DFT results

In₆Al₄As₈SbP (P1) was studied in r2SCAN+D3(BJ) (remark: doubtful: it includes the strain energy of another functional's geometry), where its mixing energy relative to In₃Al₂As₄Sb and In₃Al₂As₄P in the Cm structure equals 1.734 meV atom⁻¹.